crystal	system	theory	remark	energy of molecular adsorption, with negative values meaning bound [eV]
bare tungsten(110)	MoO2Cl2 adsorbed on a full inhibitor layer of butanethiol (bound by BuSH → C4H9* + S* + ½ H2; 2.7 per nm²), 1.48 nm² cell	r2SCAN+rVV10	not checked against measurements; the adsorbed precursor is ionized, so this holds only at about one per cell	-0.93
bare ruthenium(0001)	bis(ethylcyclopentadienyl)ruthenium adsorbed on a full inhibitor layer of 1,3-dimethylimidazol-2-ylidene (bound by IMe → C5H7N2* + ½ H2; 3.8 per nm²), less one molecule per cell,, 1.57 nm² cell	optB88-vdW//r2SCAN+rVV10	not checked against measurements	-1.19
SiOCH model surface of methylated a-SiO2 (2.8 Si-CH3/nm², 1.4 OH/nm²)	Si2Cl6 adsorbed on a full inhibitor layer of (dimethylamino)trimethylsilane (bound by SiMe3(NMe2) + H* → SiC3H9* + C2H7N; 0.7 per nm²), 1.45 nm² cell	optB88-vdW//r2SCAN+rVV10	not checked against measurements; one patch of a glass that a learned potential made; the slab may have a lower form	-0.72
amorphous Al2O3 with 7.2 OH per nm²	tricarbonyl(cycloheptatriene)molybdenum adsorbed on a full inhibitor layer of bis(dimethylamino)dimethylsilane (bound by SiMe2(NMe2)2 + H* → SiC4H12N* + C2H7N; 1.8 per nm²), 1.11 nm² cell	r2SCAN+rVV10	not checked against measurements; one patch of a glass that a learned potential made; the slab has a lower form	-0.68
bare platinum(111)	MoO2Cl2 adsorbed on a full inhibitor layer of acetylacetone (enol) (bound by Hacac → C5H7O2* + ½ H2; 2.4 per nm²), 1.67 nm² cell	rev-vdW-DF2//r2SCAN+rVV10	not checked against measurements	-0.61
bare molybdenum(110)	MoCl5 adsorbed on a full inhibitor layer of trichloro(propyl)silane (bound by Si(nPr)Cl3 → SiC3H7* + 3 Cl*; 2.0 per nm²), less one molecule per cell,, 1.54 nm² cell	r2SCAN+rVV10	not checked against measurements; the inhibitors move aside, over an unknown barrier; the reference layer relaxed to a lower form	-5.50
Cu2O(100) with 5.6 bridging OH per nm² (a model of copper's native oxide), carrying the product of O-H* + RuO4 → O-RuO3(OH)*	H2 adsorbed, 1.43 nm² cell	rev-vdW-DF2//r2SCAN+rVV10	not checked against measurements; the precursor's own reaction is doubtful	-0.08
amorphous InGaZnO4 with 6.9 OH per nm²	bis(ethylcyclopentadienyl)ruthenium adsorbed on a full inhibitor layer of butanethiol (bound by BuSH + OH* → C4H9S* + H2O; 5.2 per nm²), 1.16 nm² cell	optB88-vdW//r2SCAN+rVV10	not checked against measurements; one patch of a glass that a learned potential made; the slab has a lower form	-0.98
disordered RuO2 layer on Ru(0001), with 3.8 OH per nm² (a model of ruthenium's native oxide)	pyridine adsorbed, 1.57 nm² cell	RPBE//r2SCAN+rVV10	not checked against measurements; includes a rearrangement of the surface; its electronic state is in doubt; one patch of a glass that a learned potential made	-0.31
AlN(0001) with every outermost Al atom capped, 75% by NH2 and 25% by NH3	bis(cyclopentadienyl)dimethylhafnium adsorbed, 1.00 nm² cell	optB88-vdW//r2SCAN+rVV10	not checked against measurements; the polar slab has an unscreened field	-0.82
wz-CoO(0001) with 5.7 bridging OH nm⁻², as a model of the native oxide on cobalt	bis(ethylcyclopentadienyl)ruthenium adsorbed on a full inhibitor layer of acetylacetone (enol) (bound by Hacac + OH* → C5H7O2* + H2O; 2.8 per nm²), 1.40 nm² cell	rev-vdW-DF2//r2SCAN+rVV10	not checked against measurements; this method nearly closes the oxide's gap	-0.69
bare TiSi2(001) in the C54 phase	HfCl4 adsorbed on a full inhibitor layer of acetylacetone (enol) (bound by Hacac → C5H7O2* + H*; 2.6 per nm²), less one molecule per cell,, 1.57 nm² cell	optB88-vdW//r2SCAN+rVV10	not checked against measurements; the slab has a lower form	-2.93
amorphous HfO2 with 6.7 OH per 100 Å² of surface	(cyclopentadienyl)tris(dimethylamido)hafnium adsorbed on a full inhibitor layer of benzenethiol (bound by PhSH + OH* → C6H5S* + H2O; 4.2 per nm²), 1.19 nm² cell	ωB97M-V//r2SCAN+rVV10	not checked against measurements; one patch of a glass that a learned potential made	-0.95
bare Si(100), with buckled dimers (p(2×2))	SiH3Cl adsorbed, 1.18 nm² cell	r2SCAN+rVV10	-	-0.48
a-Si3N4 with an areal density of 4.3 per nm² for NH2 and 4.3 per nm² for NH	MoCl5 adsorbed on a full inhibitor layer of dichlorodimethylsilane (bound by SiMe2Cl2 + H* → SiC2H6Cl* + HCl; 2.6 per nm²), less one molecule per cell,, 1.16 nm² cell	rev-vdW-DF2//r2SCAN+rVV10	not checked against measurements; one patch of a glass that a learned potential made; the slab has a lower form	-1.05
amorphous Ta2O5 with 4.7 OH per 100 Å² of surface	bis(ethylcyclopentadienyl)ruthenium adsorbed on a full inhibitor layer of ethanol (bound by EtOH + OH* → C2H5O* + H2O; 4.7 per nm²), 1.27 nm² cell	r2SCAN+rVV10	not checked against measurements; one patch of a glass that a learned potential made; the slab has a lower form	-0.64
amorphous Si2N2O (1.7 NH2/nm², 3.4 OH/nm², 3.4 NH/nm²)	MoF6 adsorbed, 1.18 nm² cell	HSE06-D3(BJ)//r2SCAN+rVV10	not checked against measurements; includes a surface proton's move; one patch of a glass that a learned potential made; the slab has a lower form	-1.21
bare cobalt(0001)	bis(cyclopentadienyl)cobalt adsorbed on a full inhibitor layer of aniline (bound by aniline → C6H6N* + ½ H2; 2.0 per nm²), less one molecule per cell,, 1.47 nm² cell	r2SCAN+rVV10	not checked against measurements	-1.02
TiN(100) (clean surface)	CF3C2H4SH adsorbed, 1.16 nm² cell	rev-vdW-DF2//r2SCAN+rVV10	not checked against measurements	-0.82
ZnO(0001) (wurtzite, hydroxylated, bridging OH 5.6/nm²)	aniline adsorbed, 1.08 nm² cell	optB88-vdW//r2SCAN+rVV10	not checked against measurements; includes a rearrangement of the surface; the polar slab has an unscreened field	-1.56
hydroxylated monoclinic ZrO2(-111), with 4.5 bridging OH per nm²	bis(ethylcyclopentadienyl)ruthenium adsorbed, 1.33 nm² cell	HSE06-D3(BJ)//r2SCAN+rVV10	not checked against measurements	-1.31
amorphous WO3 with 4.1 OH per nm² (a model of tungsten's native oxide), carrying the product of Mo(CO)6 → Mo(CO)5* + CO	H2 adsorbed, 1.46 nm² cell	r2SCAN+rVV10	not checked against measurements; one patch of a glass that a learned potential made; the precursor's own reaction is doubtful	-0.10